First-principles data

Task: estimate the r²SCAN+rVV10 result for Np2Cl8F in No. 2.
Answer: B/G 2.18, longitudinal sound velocity 2.45 km s⁻¹, shear wave velocity 1.30 km s⁻¹, average speed of sound 1.46 km s⁻¹, Debye temperature 142 K and minimum lattice thermal conductivity 0.30 W/mK

Q: What does DFT-r2SCAN give for Co3PdAl4 in P4/mmm (remark: metallic, and in good metals electrons carry most of the heat)?
A: The B/G is 1.68, the longitudinal sound velocity is 6.86 km s⁻¹, the shear wave velocity is 3.95 km s⁻¹, the average speed of sound is 4.39 km s⁻¹, the Debye temperature is 568 K and the minimum lattice thermal conductivity is 1.6 W/mK.